r²SCAN+rVV10 with HSE06 band edges gives a film of cubic yttrium platinum antimonide (110) on orthorhombic antimony trisulfide (100) an E_v(YPtSb) - E_v(Sb2S3) of 1.41 eV and an E_c(YPtSb) - E_c(Sb2S3) of 0.26 eV.
r²SCAN+rVV10 with HSE06 band edges predicts that Fd-3m MgSc2S4(110) on P-4m2 Ga2AsP(112) [zincblende (110)] has an E_v(MgSc2S4) - E_v(Ga2AsP) of -1.91 eV and an E_c(MgSc2S4) - E_c(Ga2AsP) of -1.06 eV.